Simulation summary

dissociation of adsorbed CH$_{3}$OH to adsorbed CH$_{2}$OH and H on Ru(0001) with 2.5 preadsorbed acetylacetonate ligands per nm², 1.59 nm² cell, acac: acetylacetonate by RPBE//rev-vdW-DF2 (remark: the barrier may be too high, as the path starts above the reactants' lowest state; the clean surface's cell may differ in width) → E$_{TS}$(covered) − E$_{TS}$(clean), both relative to the gas phase -0.11 eV